Calculated properties

- (010) Ba3Ge4 surface [Immm, #71], 7.5 Å thick film: HISS theoretical bandgap 0.00 eV
- Fe5PtPd4 [P4/mmm, #123]: DFT-HSE06 theoretical bandgap 0.00 eV
- (001) Sn2GeSi surface [P2_1/m, #11], H-terminated 7.0 Å slab: DFT-PBEsol theoretical bandgap 0.70 eV
- Bi2SSe2 [Cm]: DD-r2SCANH theoretical bandgap 1.17 eV
- BaAlInPo4 [I222, #23]: DFT-PBEsol theoretical bandgap 0.34 eV
- (100) InAlO3 surface [Pnma, #62], 10.5 Å thick film: DFT-HSE06 theoretical bandgap 3.41 eV
- Sr4HfTi3O11 [Pm]: DFT-HSE06 (remark: doubtful) theoretical bandgap 0.22 eV
- Ti2WCo3Ge3 [Amm2]: optB88-vdW theoretical bandgap 0.00 eV
- La3FeAu [C2/m], (010) surface, 7.7 Å film: HISS theoretical bandgap 0.00 eV
- Zn2SeTe [I-42d], (110) surface, 6.2 Å film: DFT-HSE06 theoretical bandgap 2.66 eV [observed: bulk ZnSe0.5Te0.5 (alloy, F-43m): band gap = 2.12 eV]
- Sc2RuCo [P4/mmm], (110) surface, 4.4 Å film: HISS theoretical bandgap 0.00 eV
- SrLaGa2 [P2_1/m, #11]: HSE12s theoretical bandgap 0.00 eV